K₄HfCO₆ [Imm2] by r²SCAN (remark: doubtful) => directionally averaged hole effective mass (harmonic mean) 7.526 m0
Cu₃VSe₂S₂ [Cmm2], ε_biax = -1.2% in the (010) plane by GGA-PBE => directionally averaged hole effective mass (harmonic mean) 0.627 m0, strain energy 1.658 meV/atom, mean in-plane stress σ∥ (positive = tensile) -0.937 GPa
ordered Al₀.₅Ga₀.₅As [P3m1] by MS2 => directionally averaged hole effective mass (harmonic mean) 0.207 m0
ordered Hf₀.₂₅Ti₀.₇₅O₂ [C2/m], +1.5% uniaxial deformation along [001] by GGA-PBE => directionally averaged hole effective mass (harmonic mean) 3.590 m0, strain energy 1.143 meV/atom, applied uniaxial stress (σ > 0 for tension) 2.215 GPa
YSc₂Ga₂N₅ [Imm2] by PW91 => directionally averaged hole effective mass (harmonic mean) 0.412 m0
SrAl₂TiO₆ [I-42m] by GGA-PBEsol => directionally averaged hole effective mass (harmonic mean) 1.004 m0
InAuS₃ [C2/c], ε_biax = +2.4% in the (100) plane by GGA-PBE => directionally averaged hole effective mass (harmonic mean) 1.426 m0, strain energy 3.954 meV/atom, mean in-plane stress σ∥ (positive = tensile) 1.105 GPa
ZnSnO₃ [R3c], +1.5% strain along [0001], no Poisson relaxation by GGA-PBE (remark: doubtful) => directionally averaged hole effective mass (harmonic mean) 2.195 m0
karrooite (MgTi2O5) [Cmcm], +2% biaxial strain in the (100) plane by optB88-vdW (remark: doubtful) => directionally averaged hole effective mass (harmonic mean) 2.992 m0
ordered W₀.₅Mo₀.₅S₁.₇₅Se₀.₂₅ [Pm] by GLLB-SC => directionally averaged hole effective mass (harmonic mean) 0.752 m0
ordered Sc₀.₄In₀.₄Al₀.₂N [R3m] by LAK => directionally averaged hole effective mass (harmonic mean) 0.602 m0
HfGeSi₄N₈ [R3m] by r²SCAN => directionally averaged hole effective mass (harmonic mean) 0.658 m0
In₃Ga₄P₇ [R3m] by DFT-LDA => directionally averaged hole effective mass (harmonic mean) 0.188 m0
Ba3ZrTi2O9 [Pmm2], +2% uniaxial strain along [001] by rev-vdW-DF2 (remark: doubtful) => directionally averaged hole effective mass (harmonic mean) 1.292 m0
HfTiZr2O8 [I-42m] by TASK (remark: doubtful) => directionally averaged hole effective mass (harmonic mean) 2.353 m0
HgI₂, isolated sheet by GGA-PBE (remark: doubtful) => directionally averaged hole effective mass (harmonic mean) 0.927 m0
Sr₂HfSnO₆ [C2/m], at 12 GPa by GGA-PBEsol (remark: doubtful) => directionally averaged hole effective mass (harmonic mean) 2.094 m0
K₃NbO₈ [I-42m] by revTPSS (remark: doubtful) => directionally averaged hole effective mass (harmonic mean) 4.154 m0
rock-salt AgBr by AM05 => directionally averaged hole effective mass (harmonic mean) 0.534 m0 [lab value: hole mass 1.71 m_e (single crystal, polaron mass; one of two values from band anisotropy, cyclotron resonance)]
ordered Hf₀.₇₅Zr₀.₂₅O₂ [P2/m] by revPBE => directionally averaged hole effective mass (harmonic mean) 1.971 m0
Rb3TiF7 [P4/mbm], -1.5% uniaxial strain along [100] by GGA-PBE (remark: doubtful: the differences between the cells may be largely numerical noise or rounding) => directionally averaged hole effective mass (harmonic mean) 5.001 m0
Mg₃Zn₃SSe₅ [Cm], ε_biax = +1.5% in the (001) plane by GGA-PBE => directionally averaged hole effective mass (harmonic mean) 0.386 m0, strain energy 3.173 meV/atom, mean in-plane stress σ∥ (positive = tensile) 1.418 GPa
In2O3 [C2/m] by GGA-PBEsol (remark: doubtful) => directionally averaged hole effective mass (harmonic mean) 3.415 m0
MgCd₂Zn₃O₆ [Cm], ε_biax = +1.2% in the (100) plane by DFT-LDA => directionally averaged hole effective mass (harmonic mean) 0.346 m0